| Compound | Symmetry | Functional | ħΩ_p [eV] | rms Fermi velocity √⟨v_F²⟩ [×10⁶ m/s] | Logarithmic average phonon frequency ω$_{log}$ [meV] | Coupling-weighted RMS phonon energy [meV] | Electron-phonon coupling constant λ times mean square phonon energy [meV²] | Phonon energy at which the cumulative electron-phonon coupling λ(ω) reaches half its total [meV] |
|---|---|---|---|---|---|---|---|---|
| La$_{5}$Sb$_{3}$Br | P6$_{3}$/mcm | PBEsol+SOC | 2.3 | 0.33 | 11 | 12 | 39 | 12 |